DFT results

Within DFT (r2SCAN), BiBaCsF6 (P2_1/m) (metal: Li, role: cathode) is found to have an average potential for lithium uptake down to 1.5 V of 2.47 V, a lithium storage capacity with a lower cutoff voltage of 1.5 V of 181 mAh/g and a volume expansion on discharge to 1.5 V vs. Li metal of 18 %.